## cubic GaN doped with magnesium to a concentration of 10^18.74 cm⁻³ and grown at 1400 °C and anion share 1
VASP (PBEsol with hybrid band edges) results
acceptor binding energy: 0.127 eV